Simulation summary

LAK on r2SCAN geometries run on a-InGaZnO4 cooled at a rate of 3 × 10¹² K/s, Zn atom (bonded to 4 O; 3.95 Å from the defect) at an O vacancy (charge 0; the missing O was bonded to 2 In and 1 Ga; nearest metals Ga at 1.5 Å, In at 1.8 Å, In at 2.4 Å, Zn at 3.2 Å and Zn at 3.2 Å) (remark: such values missed their lab check; a learned potential made the glass) finished: quadrupole coupling C_Q of ⁶⁷Zn = 10.8 MHz